the product complex of the gas-phase reaction HfCpCl3 + Si(NH2)4 → Hf(NH2)CpCl2 + SiCl(NH2)3, singlet; second reactant: a molecular model of an amino group; surface modeled: silicon nitride / ωB97X-D3(BJ) / r_Si–Cl (bond formed during the reaction): 2.23 Å / bond order (Mayer) of the Si–Cl bond formed on going from reactants to products: 0.90